Computed values

Q: What does ωB97M-V/SMD//B3LYP-D4 with no outer waters give for the aqueous conversion of [Ce(C5HF6O2)(H2O)6]²⁺ (square antiprismatic, doublet, ligand bound by 2 carbonyl O) to [Ce(C5HF6O2)(H2O)5]²⁺ (pentagonal bipyramidal, doublet, ligand bound by 2 carbonyl O) (balanced by liquid water; ligand, in any protonation state: hexafluoroacetylacetonate) (remark: not checked against measurements)?
A: The standard Gibbs energy change at 25 °C is 13.4 kJ mol⁻¹.

Task: estimate the LC-ωPBE-D3(BJ)/SMD//B3LYP-D4 with no outer waters result for the aqueous conversion of [Zr(C6H10NO4)(OH)(H2O)2] (capped octahedral, singlet, ligand bound by 2 alcohol O, 1 amine N and 1 carboxyl O) to [Zr(C6H11NO4)(OH)2(H2O)] (pentagonal bipyramidal, singlet, ligand bound by 1 alcohol O, 1 alcohol OH, 1 amine N and 1 carboxyl O, protonated at coordinated alcohol O) (balanced by liquid water; ligand, in any protonation state: bicinate) (remark: not checked against measurements).
Answer: standard Gibbs energy change at 25 °C 0.0 kJ mol⁻¹

Q: What does LC-ωPBE-D3(BJ)/SMD//B3LYP-D4 with no outer waters give for the aqueous conversion of [Ru(C6H5O7)(OH)(H2O)2] (octahedral, triplet, ligand bound by 1 alcohol O and 2 carboxyl O, protonated at carboxyl O) to [Ru(C6H6O7)(OH)2(H2O)] (trigonal bipyramidal, singlet, ligand bound by 1 alcohol O and 1 carboxyl O, protonated at carboxyl O ×2) (balanced by liquid water; ligand, in any protonation state: citrate) (remark: not checked against measurements)?
A: The standard Gibbs energy change at 25 °C is 26.5 kJ mol⁻¹.

Q: What does LC-ωPBE-D3(BJ)/SMD//B3LYP-D4 with no outer waters give for the aqueous conversion of [Mg(NO3)(OH)(H2O)4] (octahedral, singlet, ligand bound by 1 O) to [Mg(NO3)(OH)(H2O)3] (trigonal bipyramidal, singlet, ligand bound by 1 O) (balanced by liquid water; ligand, in any protonation state: nitrate) (remark: not checked against measurements)?
A: The standard Gibbs energy change at 25 °C is 6.7 kJ mol⁻¹.

Q: What does ωB97M-V/SMD//B3LYP-D4 with no outer waters give for the aqueous conversion of [Zn(C7H3NO4)(H2O)4] (octahedral, singlet, ligand bound by 1 carboxyl O and 1 ring N) to [Zn(C7H3NO4)(H2O)2] (trigonal bipyramidal, singlet, ligand bound by 2 carboxyl O and 1 ring N) (balanced by liquid water; ligand, in any protonation state: dipicolinate) (remark: not checked against measurements)?
A: The standard Gibbs energy change at 25 °C is -18.6 kJ mol⁻¹.

Task: estimate the ωB97M-V/SMD//B3LYP-D4 with 12 explicit outer waters and a learned potential's vibrations result for the aqueous conversion of [Ta(C6H4O2)2(OH)(H2O)2] (pentagonal bipyramidal, singlet, ligand bound by 4 phenolic O) to [Ta(C6H4O2)(C6H5O2)(OH)2(H2O)] (octahedral, singlet, ligand bound by 3 phenolic O, protonated at phenolic O) (balanced by liquid water; ligand, in any protonation state: catecholate) (remark: not checked against measurements; unsure by about 10 kJ/mol).
Answer: standard Gibbs energy change at 25 °C 7.0 kJ mol⁻¹

Task: estimate the r2SCAN-D4/SMD//B3LYP-D4 with no outer waters result for the aqueous conversion of [Hf(HPO4)(H2PO4)(OH)3(H2O)]²⁻ (distorted octahedral, singlet, ligand bound by 2 phosphoryl O, protonated at phosphoryl O ×3) to [Hf(H2PO4)2(OH)4]²⁻ (octahedral, singlet, ligand bound by 2 phosphoryl O, protonated at phosphoryl O ×4) (balanced by liquid water; ligand, in any protonation state: phosphate) (remark: not checked against measurements).
Answer: standard Gibbs energy change at 25 °C 5.2 kJ mol⁻¹

Task: estimate the r2SCAN-D4/SMD//B3LYP-D4 with no outer waters result for the aqueous conversion of [CrO2(C3H3O4)(OH)] (tetrahedral, singlet, ligand bound by 1 carboxyl O, protonated at carboxyl O) to [CrO3(C3H4O4)] (tetrahedral, singlet, ligand bound by 1 carboxyl O, protonated at carboxyl O ×2) (balanced by liquid water; ligand, in any protonation state: malonate) (remark: not checked against measurements).
Answer: standard Gibbs energy change at 25 °C 10.5 kJ mol⁻¹

Q: What does ωB97M-V/SMD//B3LYP-D4 with no outer waters give for the aqueous conversion of [La(H3SiO4)(OH)(H2O)6]⁺ (square antiprismatic, singlet, ligand bound by 1 O, protonated at O ×3) to [La(H3SiO4)(OH)(H2O)4]⁺ (octahedral, singlet, ligand bound by 1 O, protonated at O ×3) (balanced by liquid water; ligand, in any protonation state: silicate) (remark: not checked against measurements)?
A: The standard Gibbs energy change at 25 °C is 16.9 kJ mol⁻¹.

Q: What does PBE0-D3(BJ)/SMD//B3LYP-D4 with no outer waters give for the aqueous conversion of [TeO2(H3SiO4)(OH)3]²⁻ (octahedral, singlet, ligand bound by 1 O, protonated at O ×3) to [TeO(H2SiO4)(OH)4]²⁻ (octahedral, singlet, ligand bound by 1 O, protonated at O ×2) (balanced by liquid water; ligand, in any protonation state: silicate) (remark: not checked against measurements)?
A: The standard Gibbs energy change at 25 °C is 6.2 kJ mol⁻¹.

Q: What does ωB97M-V/SMD//B3LYP-D4 with no outer waters give for the aqueous conversion of [TeO2(C6H4O2)(OH)2]²⁻ (octahedral, singlet, ligand bound by 2 phenolic O) to [TeO2(C6H5O2)(OH)3]²⁻ (octahedral, singlet, ligand bound by 1 phenolic O, protonated at phenolic O) (balanced by liquid water; ligand, in any protonation state: catecholate) (remark: not checked against measurements)?
A: The standard Gibbs energy change at 25 °C is 29.3 kJ mol⁻¹.

Task: estimate the ωB97M-V/SMD//B3LYP-D4 with no outer waters result for the aqueous conversion of [Ba(C10H12N2O8)(H2O)2]²⁻ (roughly dodecahedral, singlet, ligand bound by 2 amine N and 4 carboxyl O) to [Ba(C10H12N2O8)(H2O)3]²⁻ (capped square antiprismatic, singlet, ligand bound by 2 amine N and 4 carboxyl O) (balanced by liquid water; ligand, in any protonation state: ethylenediaminetetraacetate) (remark: not checked against measurements).
Answer: standard Gibbs energy change at 25 °C 2.9 kJ mol⁻¹

Q: What does r2SCAN-D4/SMD//B3LYP-D4 with no outer waters give for the aqueous conversion of [Sc(C2H4NO2)(OH)(H2O)4]⁺ (pentagonal bipyramidal, singlet, ligand bound by 1 amine N and 1 carboxyl O) to [Sc(C2H4NO2)(OH)(H2O)3]⁺ (octahedral, singlet, ligand bound by 1 amine N and 1 carboxyl O) (balanced by liquid water; ligand, in any protonation state: glycinate) (remark: not checked against measurements)?
A: The standard Gibbs energy change at 25 °C is -1.5 kJ mol⁻¹.

Task: estimate the ωB97M-V/SMD//B3LYP-D4 with no outer waters result for the aqueous conversion of [Hf(C3H2O4)(OH)(H2O)5]⁺ (square antiprismatic, singlet, ligand bound by 2 carboxyl O) to [Hf(C3H2O4)(OH)(H2O)4]⁺ (pentagonal bipyramidal, singlet, ligand bound by 2 carboxyl O) (balanced by liquid water; ligand, in any protonation state: malonate) (remark: not checked against measurements).
Answer: standard Gibbs energy change at 25 °C -14.9 kJ mol⁻¹

Task: estimate the ωB97M-V/SMD//B3LYP-D4 with no outer waters result for the aqueous conversion of [Hf(C2H3O2)2(H2O)4]²⁺ (dodecahedral, singlet, ligand bound by 4 carboxyl O) to [Hf(C2H3O2)2(H2O)6]²⁺ (dodecahedral, singlet, ligand bound by 2 carboxyl O) (balanced by liquid water; ligand, in any protonation state: acetate) (remark: not checked against measurements).
Answer: standard Gibbs energy change at 25 °C 31.1 kJ mol⁻¹

Task: estimate the LC-ωPBE-D3(BJ)/SMD//B3LYP-D4 with no outer waters result for the aqueous conversion of [Cu(NO3)3(H2O)2]⁻ (square pyramidal, doublet, ligand bound by 3 O) to [Cu(NO3)3(H2O)]⁻ (square pyramidal, doublet, ligand bound by 4 O) (balanced by liquid water; ligand, in any protonation state: nitrate) (remark: not checked against measurements).
Answer: standard Gibbs energy change at 25 °C -7.5 kJ mol⁻¹

Q: What does PBE0-D3(BJ)/SMD//B3LYP-D4 with no outer waters give for the aqueous conversion of [Fe(C2H7O7P2)(H2O)5]⁺ (octahedral, quintet, ligand bound by 1 phosphoryl O, protonated at alcohol O and phosphoryl O ×3) to [Fe(C2H7O7P2)(H2O)4]⁺ (octahedral, quintet, ligand bound by 2 phosphoryl O, protonated at alcohol O and phosphoryl O ×3) (balanced by liquid water; ligand, in any protonation state: 1-hydroxyethane-1,1-diphosphonate) (remark: not checked against measurements)?
A: The standard Gibbs energy change at 25 °C is -6.0 kJ mol⁻¹.

Q: What does LC-ωPBE-D3(BJ)/SMD//B3LYP-D4 with no outer waters give for the aqueous conversion of [Ti(C2O4)(H2O)4]⁺ (octahedral, doublet, ligand bound by 2 carboxyl O) to [Ti(C2HO4)(OH)(H2O)4]⁺ (octahedral, doublet, ligand bound by 1 carboxyl O, protonated at carboxyl O) (balanced by liquid water; ligand, in any protonation state: oxalate) (remark: not checked against measurements)?
A: The standard Gibbs energy change at 25 °C is 32.3 kJ mol⁻¹.

Q: What does PBE0-D3(BJ)/SMD//B3LYP-D4 with no outer waters give for the aqueous conversion of [Cr(C6H4O2)2(H2O)2]⁻ (octahedral, quartet, ligand bound by 4 phenolic O) to [Cr(C6H4O2)(C6H5O2)(OH)(H2O)2]⁻ (octahedral, quartet, ligand bound by 3 phenolic O, protonated at phenolic O) (balanced by liquid water; ligand, in any protonation state: catecholate) (remark: not checked against measurements)?
A: The standard Gibbs energy change at 25 °C is 33.4 kJ mol⁻¹.

Q: What does r2SCAN-D4/SMD//B3LYP-D4 with no outer waters give for the aqueous conversion of [Fe(C3H4N2)2(OH)(H2O)3]²⁺ (octahedral, sextet, ligand bound by 2 ring N, protonated at ring N ×2) to [Fe(C3H4N2)2(OH)(H2O)2]²⁺ (trigonal bipyramidal, sextet, ligand bound by 2 ring N, protonated at ring N ×2) (balanced by liquid water; ligand, in any protonation state: pyrazole) (remark: not checked against measurements)?
A: The standard Gibbs energy change at 25 °C is 22.4 kJ mol⁻¹.

Q: What does ωB97M-V/SMD//B3LYP-D4 with no outer waters give for the aqueous conversion of [Mn(C2H3O2)2(H2O)3] (distorted octahedral, sextet, ligand bound by 3 carboxyl O) to [Mn(C2H3O2)2(H2O)4] (octahedral, sextet, ligand bound by 2 carboxyl O) (balanced by liquid water; ligand, in any protonation state: acetate) (remark: not checked against measurements)?
A: The standard Gibbs energy change at 25 °C is 5.4 kJ mol⁻¹.

Task: estimate the ωB97M-V/SMD//B3LYP-D4 with 12 explicit outer waters and a learned potential's vibrations result for the aqueous conversion of [Mn(C5H7O2)(OH)(H2O)3] (octahedral, sextet, ligand bound by 2 carbonyl O) to [Mn(C5H7O2)(OH)(H2O)2] (trigonal bipyramidal, sextet, ligand bound by 2 carbonyl O) (balanced by liquid water; ligand, in any protonation state: acetylacetonate) (remark: not checked against measurements; unsure by about 10 kJ/mol).
Answer: standard Gibbs energy change at 25 °C 17.0 kJ mol⁻¹

Task: estimate the r2SCAN-D4/SMD//B3LYP-D4 with no outer waters result for the aqueous conversion of [Y(C2HO4)(H2O)6]²⁺ (square antiprismatic, singlet, ligand bound by 2 carboxyl O, protonated at carboxyl O) to [Y(C2HO4)(H2O)7]²⁺ (dodecahedral, singlet, ligand bound by 1 carboxyl O, protonated at carboxyl O) (balanced by liquid water; ligand, in any protonation state: oxalate) (remark: not checked against measurements).
Answer: standard Gibbs energy change at 25 °C 18.1 kJ mol⁻¹

Task: estimate the LC-ωPBE-D3(BJ)/SMD//B3LYP-D4 with no outer waters result for the aqueous conversion of [Hf(C2H3NO2)(OH)4]²⁻ (distorted octahedral, singlet, ligand bound by 1 O on N and 1 carbonyl O) to [Hf(C2H4NO2)(OH)5]²⁻ (pentagonal bipyramidal, singlet, ligand bound by 1 O on N and 1 carbonyl O, protonated at amide N) (balanced by liquid water; ligand, in any protonation state: acetohydroxamate) (remark: not checked against measurements).
Answer: standard Gibbs energy change at 25 °C 14.5 kJ mol⁻¹